DFT results

[ωB97M-V//ωB97X-D3(BJ)] dissociative ionization of gaseous SiHBr2 into SiHBr + Br⁺ + 2 e⁻ by electron impact (remark: not checked against measurements): reaction threshold energy from thermochemistry at 0 K = 14.18 eV
[r2SCAN+rVV10] free-standing ZrO2 slab (parent phase: tetragonal P42/nmc, orientation: (100), cation layers: 4), indexed with a = 3.6 Å, b = 3.6 Å, c = 5.2 Å, no adsorbates (remark: this method missed its lab check; the film left that phase as it relaxed, and what it became depends on the search): relative change in interlayer spacing from the bulk value for cation layers 1 and 2 (layer 1 at the surface, mean of the two faces) = -38.0 %, relative change in interlayer spacing from the bulk value for cation layers 2 and 3 (layer 1 at the surface, mean of the two faces) = 46.1 %
[rev-vdW-DF2] Ti in place of one Al atom 2.1 Å below the Al/Co-terminated CoAl(110) surface: h_Ti above the clean-surface top atomic plane = -2.04 Å, Ti displacement from the ideal lattice site = 0.08 Å, distance between Ti and the closest Co atom = 2.36 Å, distance between Ti and the closest Al atom = 2.85 Å, partial charge on Ti from Bader analysis = 1.19 e, greatest distance moved by a host atom = 0.04 Å
[HSE06-D3(BJ)//r2SCAN+rVV10] Si(100)(2×1) with two F atoms per dimer (one on each Si), etch step (*Si)2(*SiF)SiF + F2(g) → (*Si)(*SiF)SiF2 + *SiF (F2 breaking the Si-Si back bond; doped with As; As in place of a subsurface Si, two bonds from the site), cell area 1.18 nm² (remark: a state is metallic, and so sensitive to the k-mesh; for very heavy doping, and the dopant's effect is uncertain by about 0.1 eV; its electronic state is in doubt; its k-points omit Γ, so the gap may be too wide): computed band gap E_g of the thin slab after reaction (surface states included, any gas-phase product removed) = 0.14 eV, vacuum-referenced energy of the slab's highest occupied state after reaction and desorption of any volatile product = -5.41 eV, E_LUMO of the reacted slab (E_vac = 0, any gas product removed) = -5.27 eV